DFT results

crystal & symmetry & system & method & remark & result \\
\hline
TiN(111) with a complete NH monolayer at the would-be N positions & - & N atom (in C6H18N3Zr; bonded to 2 C and Zr; accepting an H bond from N; one of 3 alike) of the adsorbed product of the step N-H* + Zr(NMe2)4 → N-Zr(NMe2)3* + HNMe2, surface coverage 1.08 nm⁻² & r2SCAN ΔSCF on r2SCAN+rVV10 geometries & not checked against measurements; an idealized termination; the product may have lower forms; the hole is probably overscreened in this small cell & core-level N 1s binding-energy shift (relative to N bonded to 2 C and Zr in gaseous Zr(NMe2)4, after adding the adsorbate-free surface's work function) -2.39 eV; final-state (screening) part of the N 1s shift (relative to N bonded to 2 C and Zr in gaseous Zr(NMe2)4, after adding the adsorbate-free surface's work function) -1.39 eV \\
amorphous CaMgSi2O6 & - & reaction Ca-O + H2 → Ca-H + H-O of one molecule with one Ca-O bond, at one 2.24 Å bond picked for a low transition state, with the attacked Ca bonded to 5 O, and the leaving O to 1 Si, 1 Mg and 1 Ca at angles of 99° and 107° to the bond & PBE0-D3(BJ) on r2SCAN+rVV10 geometries & not checked against measurements; a learned potential made the glass; other bonds change too; the search is unsure in glasses with a metal & energy of the molecule beside the bond before it reacts (relative to the free gas and the empty glass) 0.03 eV \\
near-interface In vacancy in Al2O3/In0.5Ga0.5As(110) & - & depth 7.0 Å in In0.5Ga0.5As from interface 2, the lower (110) In0.5Ga0.5As face in contact with Al2O3, bonded to 4 As & HSE06 & one site in one model & net spin moment (charge state 0) 1 μB; shortest distance across the vacancy, As-As (charge state 0) 3.65 Å; largest Hirshfeld spin of one atom, on As (charge state 0) 0.47 μB \\
Si0.5Ge0.5(100)-(2×1), with one F on each dimer atom & - & etch step F(g) → F (on its neighbour Si), with none of the surface's bonds parted (the first reaction of F• near the Ge-Si back bond of (*Ge)(*Si)GeF2; once the site has reacted with 1 F2), near the site: one Si atom starts bonded to Si at 2.34, Si at 2.36, Si at 2.38, Ge at 2.40 Å, 1.22 nm² cell & r2SCAN+rVV10 & this method missed its lab check on barriers; another bond may react more easily; no saddle was found; one random arrangement of the alloy; semilocal DFT tends to lower or remove radicals' barriers & activation barrier (from the start of the path) 0.00 eV \\
gallium zinc oxide (amorphous, 2 Ga per 1 Zn) & - & Zn atom (bonded to 5 O; 2.70 Å from the defect) at interstitial H (charge -1; as a hydroxyl; nearest metals Ga at 2.3 Å, Zn at 2.4 Å, Ga at 2.5 Å, Ga at 2.5 Å and Zn at 2.7 Å) & r2SCAN & not checked against measurements; a learned potential made the glass; metals trap two of the electrons; includes a lasting rearrangement of the glass; without the cell's charged background, about 0.2 eV higher per unit of positive charge; with the core hole its sign may differ & initial-state Zn 1s binding-energy shift (relative to its element's mean in the defect-free film) 0.11 eV; initial-state Zn 1s binding-energy shift (relative to the same atom without the defect) 0.78 eV \\
step in which adsorbed MoF5 and adsorbed SiI3 react to give adsorbed MoF4 and adsorbed SiFI3 on Si-terminated Mo5Si3(110) & - & - & r2SCAN+rVV10//rev-vdW-DF2 & the same calculation in rev-vdW-DF2 missed its lab check & activation barrier from the separately adsorbed reactants 1.17 eV \\
clean platinum (111) surface & - & ordered monolayer of the amine C6H7N (R-NH2 → RNH2*, R = phenyl), Γ = 4.28 molecules nm⁻², 2/cell & r2SCAN+rVV10 on rev-vdW-DF2 geometries & this kind of calculation missed its lab check; such changes were mostly too negative; not every molecule is bonded to the surface & change in work function on coating -2.04 eV \\
S vacancy with added Cl near the interface of amorphous HfO2 on monolayer WS2 & - & within 1L WS2, 1.5 Å away from interface no. 1 & HSE06+D3(BJ) & one site in one model & net spin moment (charge state +1) 0.00 μB; length of the Cl atom's shortest bond, to W (charge state +1) 2.457 Å; intrinsic atomic orbital (IAO) charge of the Cl atom (charge state +1) -0.01 e \\
indium zinc oxide (amorphous, 2 In per 1 Zn) & - & O atom (bonded to 3 In and 1 Zn; 2.89 Å from the defect) at an O vacancy holding one H (charge -1; as H on metal; the missing O was bonded to 3 In; nearest metals In at 1.7 Å, In at 2.3 Å, In at 2.5 Å, In at 3.0 Å and In at 3.0 Å) & r2SCAN & such values missed their lab check; a learned potential made the glass; the structure isn't a minimum in HSE06; it may ionize in a larger cell; metals trap two of the electrons, and in HSE06 such forms are almost never as stable as charge +1 & quadrupole coupling C_Q of ¹⁷O -3.16 MHz; field-gradient asymmetry η 0.85 \\
I adatom on Co/Si-terminated CoSi(100) pre-dosed with Co at 20.5 nm⁻² & - & supercell area of 1.17 nm² & rev-vdW-DF2 & this method missed its lab check on clean surfaces & adsorption energy (negative if bound) -3.32 eV; change in adsorption energy from the clean surface (positive if weaker) -0.61 eV \\
protonolysis reaction TaBr5 + CH3CH(CH3)OH → Ta(CH3CH(CH3)O)Br4 + HBr in the gas phase & - & - & transition-state theory with Eckart tunneling on ωB97M-V//ωB97X-D3(BJ) & this method missed its lab check on rates; overstated, as the saddle lies below the reactants & log10 of the reaction probability per collision (100 °C, high-pressure limit) -3.3; log10 of the reaction probability per collision (200 °C, high-pressure limit) -4.0; log10 of the reaction probability per collision (300 °C, high-pressure limit) -4.3; log10 of the reaction probability per collision (400 °C, high-pressure limit) -4.6 \\
H-terminated Ge(111) (one H per surface Ge atom) & - & etch step (*Ge)GeHCl2 → *GeH + GeCl2(g) (GeCl2 leaving), cell area 1.25 nm² & r2SCAN+rVV10 & its k-points omit Γ, so the gap may be too wide & lowest unoccupied level of the slab (after the step, with any gaseous product gone, relative to vacuum) -3.20 eV \\
ordered Hf0.5Zr0.5O2 & Pc & N at the O position neighboring W at the Hf position, polar orthorhombic phase, Hf and Zr in alternate (001) planes, charge +3, on the O site with 2 Hf at 2.04 to 2.13 Å and 1 Zr at 2.17 Å, atom: W with 1 N at 1.86 Å and 6 O at 1.90 to 2.22 Å, part of the defect & HSE06 ΔSCF on r2SCAN geometries & such values missed their lab check, which had only other elements & core-level W 4f binding-energy shift (relative to W on Hf's site at charge +2) -0.76 eV \\
Cl at the coincidence interface of Cu(111) with Mo(110) & - & substituting on the most open Cu site, one solute atom per 1.11 nm², matched at 10:8 surface cells, rotated by 5.3°, Mo strained by 0.3% and -1.7% & r2SCAN & not checked against measurements; an idealized interface, with no sites tried inside the Mo & segregation energy from a substitutional site in bulk Cu (negative if bound) -0.38 eV \\
surface-hydroxylated α-Al2O3(0001) with 15.3 OH_br per nm² & - & etch step *Al + *OH + HF(g) + H2O(g) → *Al-F + H2O(g) + H2O(g) (HF turning OH into H2O, with H2O as the proton's relay), 1.37 nm² supercell & r2SCAN+rVV10 & not checked against measurements; a better way to the gas may need less; a surface atom is also pulled from its site & desorption energy of both gaseous products 2.05 eV \\
mixed adlayer of H2S, SH and H on sphalerite-structure ZnS(110), formed by adsorbing one molecule per top-layer Zn and dissociating a third of the molecules & - & band of the S-H stretch of weakly hydrogen-bonded SH bonded to three Zn (one mode per cell) at the reacting site before the step S-H* + HfCl4 → S-HfCl3* + HCl, 1.2 nm² surface cell & rev-vdW-DF2 & not checked against measurements & infrared intensity (per cell, field normal to the surface) 4.1 km/mol \\
12.5 cat.% Al-doped monoclinic (P21/c) ZrO2 with charge-compensating vacancies on 3.12% of the oxygen sites and the dopants filling consecutive cation planes perpendicular to the c axis of the polar phase & - & fully relaxed Zr28Al4O62 supercell & r2SCAN+rVV10 & the monoclinic phase is strongly distorted & effective coordination number of Al 4.8; mean bond length of Al 1.868 Å; effective coordination number of Zr 6.4; mean bond length of Zr 2.125 Å; effective coordination number of O 3.1; mean bond length of O 2.084 Å \\
TaN & P-62m & Mg diffusion by exchange with a vacancy, on the Ta sublattice, in a pair with one Ta vacancy & r2SCAN & not checked against measurements; activation energies built on it missed their lab check & migration barrier (within the (001) plane) 3.94 eV; upper bound on the migration barrier (in all three dimensions) 4.16 eV; top of the highest hop in which the guest moves (above the lowest guest-vacancy pair) 1.61 eV \\
γ-InSe:Cl (R3m) with 3.12% of Se replaced by Cl (5.3 × 10^20 cm^-3) & - & bulk layered compound, periodically repeated neutral dopant, 3-fold In-coordinated site in the top half of its layer along z, undoped r2SCAN+rVV10 lattice parameters, scalar-relativistic & TASK on r2SCAN+rVV10 geometries & not checked against measurements & band velocity relative to the undoped band's (corrected for the array's band folding, at the Fermi surface) 0.92; spectral weight kept by the unfolded band (at the Fermi surface) 88 %; share of the band on Cl (at the Fermi surface) 3.5 %; share of the band on the replaced atom before doping (at the Fermi surface) 1.1 % \\
indium zinc oxide (amorphous, 5 In per 1 Zn) & - & In atom (bonded to 6 O; 2.57 Å from the defect) at interstitial H (charge -1; as a hydroxyl; nearest metals Zn at 2.2 Å, In at 2.3 Å, In at 2.6 Å, In at 2.8 Å and In at 3.4 Å) & r2SCAN & such values missed their lab check, which had only other elements; a learned potential made the glass; it may ionize in a larger cell; metals trap two of the electrons, and in HSE06 such forms are almost never as stable as charge +1 & quadrupole coupling C_Q of ¹¹⁵In 235 MHz; field-gradient asymmetry η 0.41 \\
two-Si-coordinated N dangling bond with extra F near the interface of Si3N4 and the polar faces of Al0.25Ga0.75N & - & within amorphous Si3N4, 3.3 Å from interface 1 (Al0.25Ga0.75N (0001), metal face, against Si3N4) & HISS & one site in one model; shallow levels aren't counted; a lower structure may be missing; the passivant doesn't stay bonded at the defect; the defect moves or rebonds away from this site; a nearby site is lower; a lower state of another sort isn't counted & stable charge with the Fermi level at the VBM of Al0.25Ga0.75N 0.00 e; stable charge with the Fermi level at the CBM of Al0.25Ga0.75N -2 e \\
indium gallium oxide (amorphous, 1 In per 2 Ga) & - & O atom (of a hydroxyl; neighbours Ga at 2.00 Å (which has 5 O), In at 2.19 Å (5 O), In at 2.40 Å (6 O); H at 0.986 Å; 0.99 Å from the defect) at interstitial H (charge +1; as a hydroxyl; nearest metals Ga at 2.5 Å, In at 2.6 Å, Ga at 2.6 Å, In at 2.7 Å and In at 2.9 Å) & r2SCAN & such values missed their lab check; a learned potential made the glass & quadrupole coupling C_Q of ¹⁷O -4.54 MHz; field-gradient asymmetry η 0.84 \\
monoclinic Ga2O3 & - & Tc at the Ga position, charge +1, spin 3/2, on the Ga site with 6 O at a mean 2.00 Å, about Cs symmetry, nucleus: Ga with 4 O at 1.82 to 1.86 Å, 3.38 Å from the atom with the most spin, mean of 2 alike, the lower in isotropic coupling's size of 2 such & HSE06 & - & quadrupole coupling eQVzz/h of ⁶⁹Ga -20.6 MHz; field-gradient asymmetry η 0.75; net spin on the atom (in its Voronoi cell) 0.004 electrons; net s spin on the atom (in its PAW sphere) 0.002 electrons; net p spin on the atom (in its PAW sphere) 0.003 electrons; net d spin on the atom (in its PAW sphere) 0.002 electrons \\
AlTa2C & P63/mmc & B trapped at a vacancy of Ta, B next to 2 Al and 4 Ta, one Al atom moved from its own site to a site of Ta, including the vacancy's formation, B taken from α-rhombohedral B, removed Ta referred to the pure element & r2SCAN+rVV10 on rescaled r2SCAN geometries & not checked against measurements; a site further from the vacancy may bind it more & solution energy (without zero-point energy) 4.22 eV \\